Simulation summary

r2SCAN meta-GGA run on beta-Ga2O3 in C2/m, C on O's site next to interstitial H, charge +3, at a 3-fold site of O, C1 but nearly Cs symmetry, local vibrational mode: the 3rd highest of 5, a bend or wag of H across its bond to C finished: fraction of the mode's kinetic energy localized on the defect's H atom = 0.94, fraction of the mode's kinetic energy localized on the defect's C atom = 0.03, normalized kinetic energy distribution (KED) weight in the mode for a neighboring O atom 1.45 Å away from the defect's C = 0.02
r2SCAN meta-GGA run on Si-I, O_i-N_Si associate, charge -1, C1 symmetry, local vibrational mode: the 4th highest of 4 finished: kinetic energy distribution (KED) fraction for one silicon atom 1.64 Å from the defect's oxygen = 0.41, kinetic energy distribution (KED) fraction for one silicon atom 1.62 Å from the defect's oxygen = 0.40, fraction of the mode's kinetic energy localized on the defect's O atom = 0.10, fraction of the mode's kinetic energy localized on the defect's N atom = 0.04, kinetic energy distribution (KED) fraction for one silicon atom 1.80 Å from the defect's nitrogen = 0.03
r2SCAN meta-GGA run on beta-Si3N4, v_Si-O_N associate, charge -3, Cs symmetry, local vibrational mode: the only one found about its light atoms, in a phonon gap (remark: further local modes may be missing; may lie within the host's longitudinal optical band) finished: kinetic energy distribution (KED) fraction for one silicon atom 1.63 Å from the defect's oxygen = 0.23, kinetic energy distribution (KED) fraction for one silicon atom 1.62 Å from the defect's oxygen = 0.21, fraction of the mode's kinetic energy localized on the defect's O atom = 0.15
r2SCAN meta-GGA run on bixbyite In2O3, H_i-C_O associate, charge +1, C1 symmetry, local vibrational mode: the 3rd highest of 6, a bend or wag of H across its bond to C finished: fraction of the mode's kinetic energy localized on the defect's H atom = 0.93, fraction of the mode's kinetic energy localized on the defect's C atom = 0.03, normalized kinetic energy distribution (KED) weight in the mode for a neighboring O atom 1.49 Å away from the defect's C = 0.02, angular deviation from ⟨100⟩ of the motion of the hydrogen atom in the defect = 10 deg
r2SCAN meta-GGA run on monoclinic ZrO2 in P21/c, Ta on Zr's site next to interstitial H, charge 0, C1 symmetry, local vibrational mode: the 3rd highest of 3 finished: fraction of the mode's kinetic energy localized on the defect's H atom = 0.90, kinetic energy fraction of the mode localized on an O atom near the defect = 0.06
r2SCAN meta-GGA run on 2H-MoS2 in P63/mmc, No. 194, Ti_Mo-C_S associate, 2H polytype, at the measured lattice, charge -1, Cs symmetry, local vibrational mode: the highest of 3 finished: fraction of the mode's kinetic energy localized on the defect's C atom = 0.86, kinetic energy distribution (KED) fraction for one titanium atom 2.04 Å from the defect's carbon = 0.07, kinetic energy distribution (KED) fraction for one molybdenum atom 2.00 Å from the defect's carbon = 0.04, angle of the mode eigenvector to the crystallographic c axis at the defect's carbon atom = 79 deg
r2SCAN meta-GGA run on zinc-blende GaAs in F-43m, No. 216, H_i-B_Ga associate, charge 0, C3v symmetry, local vibrational mode: the 4th highest of 4 finished: fraction of the mode's kinetic energy localized on the defect's B atom = 0.87, fraction of the mode's kinetic energy localized on the defect's H atom = 0.07, angular deviation from ⟨111⟩ of the motion of the boron atom in the defect = 1 deg
r2SCAN meta-GGA run on HfZrO4 in Pc, Si on Hf's site next to interstitial H, polar orthorhombic phase, Hf and Zr in alternate (001) planes, charge -1, C1 symmetry, local vibrational mode: the highest of 6, mainly a stretch of Si-H finished: fraction of the mode's kinetic energy localized on the defect's H atom = 0.97, fraction of the mode's kinetic energy localized on the defect's Si atom = 0.03
r2SCAN meta-GGA run on hexagonal GaN, H_i-F_N associate, charge +1, C1 symmetry, local vibrational mode: the 3rd highest of 4 finished: fraction of the mode's kinetic energy localized on the defect's H atom = 0.69, modal KE fraction (nearby N, higher value of 2) = 0.09, mode kinetic energy fraction on the smaller contributor of 2 nearby N atoms = 0.08, angle of the mode eigenvector to the crystallographic c axis at the defect's hydrogen atom = 34 deg
r2SCAN meta-GGA run on 4H-SiC, Si_C-C_Si associate, 4H polytype, charge 0, Cs symmetry, local vibrational mode: the highest of 4 (remark: may lie within the host's longitudinal optical band) finished: fraction of the mode's kinetic energy localized on the defect's C atom = 0.65, E_kin(atom)/E_kin(mode) for one C at 1.65 Å from the defect C = 0.08, fraction of the mode's kinetic energy localized on the defect's Si atom = 0.08, E_kin(atom)/E_kin(mode) for one C at 1.66 Å from the defect C = 0.07, E_kin(atom)/E_kin(mode) for one C at 1.67 Å from the defect C = 0.07, angle of the mode eigenvector to the crystallographic c axis at the defect's carbon atom = 71 deg
r2SCAN meta-GGA run on quartz (SiO2) in P3221, No. 154, Hf_Si-C_Si associate, charge +1, C1 symmetry, local vibrational mode: the highest of 2, mainly a stretch of O-C finished: fraction of the mode's kinetic energy localized on the defect's C atom = 0.68, normalized kinetic energy distribution (KED) weight in the mode for a neighboring O atom 1.25 Å away from the defect's C = 0.25, normalized kinetic energy distribution (KED) weight in the mode for a neighboring O atom 1.28 Å away from the defect's C = 0.04, angle of the mode eigenvector to the crystallographic c axis at the defect's carbon atom = 52 deg
r2SCAN meta-GGA run on ferroelectric orthorhombic HfO2, H_i-v_O associate, charge +1, at a 3-fold site of O, C1 symmetry, local vibrational mode: the 3rd highest of 3 (remark: the H fills the vacancy; may lie within the host's longitudinal optical band) finished: fraction of the mode's kinetic energy localized on the defect's H atom = 0.86
r2SCAN meta-GGA run on zinc-blende InP, v_In-Si_In associate, charge -2, Cs symmetry, local vibrational mode: the 5th highest of 6 found about its light atoms, in a phonon gap (remark: further local modes may be missing) finished: fraction of the mode's kinetic energy localized on the defect's Si atom = 0.27, kinetic energy distribution (KED) fraction for one phosphorus atom 2.33 Å from the defect's silicon = 0.16, fraction of the mode's kinetic energy on a P atom 2.34 Å from the defect's Si atom (larger fraction of 2 such atoms) = 0.15, squared amplitude of the normalised mass-weighted eigenvector on a P atom 2.34 Å from the defect Si, smaller of 2 such values = 0.10, kinetic energy distribution (KED) fraction for one phosphorus atom 2.25 Å from the defect's silicon = 0.03, angular deviation from ⟨100⟩ of the motion of the silicon atom in the defect = 12 deg
r2SCAN meta-GGA run on sapphire (Al2O3), Ga_Al-C_Al associate, charge +1, C1 symmetry, local vibrational mode: the highest of 3 finished: fraction of the mode's kinetic energy localized on the defect's C atom = 0.75, normalized kinetic energy distribution (KED) weight in the mode for a neighboring O atom 1.29 Å away from the defect's C = 0.14, normalized kinetic energy distribution (KED) weight in the mode for a neighboring O atom 1.30 Å away from the defect's C = 0.06, angle of the mode eigenvector to the crystallographic c axis at the defect's carbon atom = 89 deg
r2SCAN meta-GGA run on rutile (TiO2), H_i-H_i associate, charge +2, C1 symmetry, local vibrational mode: the 2nd highest of 4, mainly a stretch of O-H (remark: the perfect host has unstable modes in r2SCAN) finished: mode kinetic energy fraction on one of the two defect H atoms = 0.94, normalized kinetic energy distribution (KED) weight in the mode for a neighboring O atom 0.98 Å away from the defect's H = 0.06, polar angle θ of the displacement relative to c (one H of the two in the defect) = 87 deg
r2SCAN meta-GGA run on Cu2O in Pn-3m, No. 224, H_i-H_i associate, charge 0, C1 symmetry, local vibrational mode: the 2nd highest of 6 found about its light atoms, mainly a stretch of Cu-H (remark: the structure may be metastable in r2SCAN; the defect has a further local mode, which wasn't calculated) finished: mode localization (kinetic energy fraction) on the defect's H atom closest to Cu = 0.98, displacement angle θ from ⟨111⟩ (defect H nearest Cu) = 20 deg
r2SCAN meta-GGA run on InGaZnO4 in P2/m, No. 10, Si_Ga-Si_Ga associate, Ga and Zn ordered in rows, charge +2, Ci but nearly C2h symmetry, local vibrational mode: the 2nd highest of 8 finished: kinetic energy distribution (KED) fraction for the more strongly contributing of 2 O atoms located 1.62 Å from the defect Si = 0.27, KE(O)/KE(mode) for O at 1.62 Å from defect Si (lower ratio of 2 such atoms) = 0.26, modal KE fraction on the other defect Si = 0.21, mode kinetic energy fraction on one of the two defect Si atoms = 0.21
r2SCAN meta-GGA run on hafnon (HfSiO4), H_i-Al_Si associate, charge 0, C1 symmetry, local vibrational mode: the 2nd highest of 4, a bend or wag of H across its bond to O (remark: may lie within the host's longitudinal optical band) finished: fraction of the mode's kinetic energy localized on the defect's H atom = 0.89, normalized kinetic energy distribution (KED) weight in the mode for a neighboring O atom 0.98 Å away from the defect's H = 0.04, angle of the mode eigenvector to the crystallographic c axis at the defect's hydrogen atom = 75 deg
r2SCAN meta-GGA run on cubic diamond (C), H_i-C_i associate, charge -1, Cs symmetry, local vibrational mode: the highest of 7 found about its light atoms, mainly a stretch of C-H finished: fraction of the mode's kinetic energy localized on the defect's H atom = 0.94, fraction of the mode's kinetic energy localized on the defect's C atom = 0.06, angular deviation from ⟨110⟩ of the motion of the hydrogen atom in the defect = 3 deg
r2SCAN meta-GGA run on ZrSiO4 in I41/amd, vacancy of O next to interstitial H, charge -1, C1 symmetry, local vibrational mode: the 2nd highest of 2 (remark: may lie within the host's longitudinal optical band) finished: fraction of the mode's kinetic energy localized on the defect's H atom = 0.63, normalized kinetic energy distribution (KED) weight in the mode for a neighboring O atom 2.21 Å away from the defect's H = 0.10, normalized kinetic energy distribution (KED) weight in the mode for a neighboring O atom 2.38 Å away from the defect's H = 0.03, angle of the mode eigenvector to the crystallographic c axis at the defect's hydrogen atom = 36 deg
r2SCAN meta-GGA run on wurtzite AlN, N_i-H_i associate, charge 0, C1 symmetry, local vibrational mode: the 2nd highest of 4, a bend or wag of H across its bond to N finished: fraction of the mode's kinetic energy localized on the defect's H atom = 0.91, fraction of the mode's kinetic energy localized on the defect's N atom = 0.04, fraction of the mode's kinetic energy on one N atom 1.46 Å from the defect N atom = 0.04, angle of the mode eigenvector to the crystallographic c axis at the defect's hydrogen atom = 24 deg